Crystal	Space group	Method	Field gradient Vzz (Ir) [×10²¹ V/m²]	Field gradient's asymmetry (Ir)	Quadrupole coupling size (Ir) [MHz]	Highest NQR line (Ir) [MHz]
Fe4Ir2InSi	P-4m2	r2SCAN meta-GGA	2.95	0.69	58.1	31.3